Simulation summary

| Compound | Symmetry | System | Theory | Remark | Mean electron effective mass [electron masses] | expt. |
|---|---|---|---|---|---|---|
| γ-CuI | F-43m | - | rSCAN | - | 0.18 | electron mass = 0.33 m_e (weighted average over directions) |
| RbCuTiN₂ | P-4m2, no. 115 | +3% strain along [100], no Poisson relaxation | PBEsol | - | 0.42 | - |
| chalcopyrite ZnSnP₂ | I-42d, no. 122 | - | PBEsol | - | 0.07 | - |
| ZnCd2WN4 | Pc | +1.5% biaxial strain in the (001) plane | WC | - | 0.74 | - |
| Ba₂SrTi₃O₉ | Amm2, no. 38 | - | r2SCAN | - | 0.82 | - |
| CsO | Immm, no. 71 | - | r2SCAN | - | 0.58 | - |
| AuAlO₂ | R-3m, no. 166 | - | PBE | - | 0.52 | - |
| Si₃Ge₃N₈ | Pm, no. 6 | -2.25% biaxial strain parallel to (001) | PBEsol | - | 0.39 | - |
| Cs₄ZnCl₆ | Im-3m, no. 229 | - | LDA | - | 0.48 | - |
| Sr₂HfTiO₆ | Pmm2, no. 25 | +2.25% strain along [100], no Poisson relaxation | revPBE | - | 1.48 | - |
| GeSi5C6 | P3m1 | on the lattice of SnSi5C6 | r2SCAN | - | 0.45 | - |
| Mg₃SSeTe | P3m1, no. 156 | [11-20] axis strained uniaxially by +0.5% | PBE | - | 0.21 | - |
| Ga₂AlAs₃ | Imm2, no. 44 | +1.6% strain along [010], no Poisson relaxation | PBE | - | 0.04 | - |
| Ge4SSeTe2 | - | sheet | PBE | doubtful | 0.36 | - |
| Na₂Be₃S₄ | P-6m2, no. 187 | +2.4% biaxial strain parallel to (0001) | rSCAN | - | 0.56 | - |
| Ga₂AlP₂As | P3m1, no. 156 | - | PBE | - | 0.14 | - |
| NiBi2SnO6 | R3 | - | PBE+U | - | 0.78 | - |
| SnSi₇C₈ | P3m1, no. 156 | - | r2SCAN | - | 0.39 | - |
| Ga₂AlPSb₂ | Imm2, no. 44 | - | rSCAN | - | 0.06 | - |
| Ga4PAs3 | Pc | +2% biaxial strain in the (010) plane | r2SCAN | - | 0.06 | GaP0.25As0.75 (alloy, F-43m): electron mass = 0.15 m_e (5.7e+18 carriers per cm³, 300 K, n-type, reflectivity and Faraday rotation) |
| WMoS₂Se₂ | Pm, no. 6 | -1.5% biaxial strain parallel to (001) | GFN1-xTB (tight binding) | doubtful: it relaxed to a cell whose proportions differ from the given one's by over 8% | 0.77 | - |
| SnF4 | I4/mmm | -1.6% biaxial strain in the (001) plane | r2SCAN+D3(BJ) | - | 0.55 | - |
| AlB5N6 | Cm | +1.6% biaxial strain in the (001) plane | LDA | - | 0.64 | - |
| LaYIn2O6 | P3m1 | at 6 GPa | mBJ | - | 0.48 | - |
| In₃GaO₆ | R3, no. 146 | +1.6% biaxial strain in (10-10), no Poisson relaxation | PBEsol | - | 0.15 | - |
| Pb₃SnTi₂O₉ | Cm, no. 8 | [010] axis strained uniaxially by -1% | r2SCAN+SOC | doubtful | 1.76 | - |
| calcite-type ScBO₃ | R-3c, no. 167 | - | revPBE | - | 1.64 | - |
| GeBi₂Te₄ | - | isolated sheet, uniaxially strained by +1% along a shortest lattice vector | GLLB-SC | - | 0.13 | - |
| TaNbO₅ | Cm, no. 8 | -2.25% biaxial strain parallel to (001) | r2SCAN | - | 0.84 | - |
| SnSi₇Ge₈ | Cm, no. 8 | -1.2% biaxial strain parallel to (100) | GFN1-xTB (tight binding) | doubtful: the gap is so narrow that the bands may be inverted | 0.29 | - |
| W₄S₅Se₃ | Cm, no. 8 | - | GFN1-xTB (tight binding) | - | 0.62 | - |
| LiBiCr4O8 | I-4m2 | +1.2% uniaxial strain along [100] | PBEsol | - | 0.82 | - |